## RbLi2NbS4 (space group I-42m, #121)
DFT-r2SCAN results
density: 2.68 g/cm³
energy above competing phases: 38 meV/atom
cohesive energy: 4.13 eV/atom